DFT results

The Ta-C pair (Ta on Mo's site and interstitial C) in cubic Mo [Im-3m, No. 229] (108-site cell, d_pair = 3.53 Å, 2 host neighbors in common, CN(C–Mo) = 6) was studied in r²SCAN, where its d_min(C-Mo) equals 1.95 angstrom.
Within r²SCAN, an extra Zr atom in amorphous Ni60Nb40 (relaxed from the largest voids, mean over sites) (remark: not checked against measurements; a learned potential made the glass) is found to have a solution energy with bulk zirconium as the reference state of 0.91 eV.